Computed values

We ran HSE06 at r2SCAN's lattice on a nearest-neighbor Fᵢ–Si_C pair in 4H-SiC (space group P6₃mc, no. 186) (4H structure, net charge +1, Cs-symmetric geometry) and found that its average distance between the defect F atom and 2 neighboring Si atoms is 1.656 Å and its defect bond length d_Si-F (shortest) is 1.644 Å.